DFT results

orthorhombic Ca2In in Cmcm
functional: r²SCAN+rVV10
remark: doubtful: it includes the strain energy of another functional's geometry
energy relative to the P-62m phase: 94.35 meV/atom

MgAgAs-type ScAuSn
functional: DFT (PBEsol)
energy relative to the P-62m phase: -149.9 meV/atom